{"compound": "fluorinated wurtzite ZnO(10-10) with 11.9 F per nm²", "system": "Si atom (bonded to 2 N and 2 C) of intact adsorbed SiMe2(NMe2)2, adsorbed at a surface density of 0.75 × 10¹⁴ per cm²", "method": "r²SCAN+rVV10", "remark": "the surface is metastable, as it has a lower form; a bond of the surface opens", "shortest Si-N bond distance [Å]": 1.77, "max. Si-N bond distance [Å]": 1.79, "shortest Si-C bond distance [Å]": 1.85, "max. Si-C bond distance [Å]": 1.86, "height relative to the topmost heavy atom of the surface before adsorption [Å]": 2.6}
{"compound": "bare (0001)-oriented β-Si3N4 surface", "system": "surface Si atom (bonded to 3 N and H; 0.4 Å below the adsorbate-free surface's top heavy atom) beside intact adsorbed SiH3(NiPr2), adsorbed at a surface density of 0.67 × 10¹⁴ per cm²", "method": "r²SCAN+rVV10", "remark": "the surface is metastable, as it has a lower form; at best metastable, as a reacted form is lower", "shortest Si-N bond distance [Å]": 1.62, "max. Si-N bond distance [Å]": 1.78, "interatomic distance between bonded Si and H atoms [Å]": 1.64}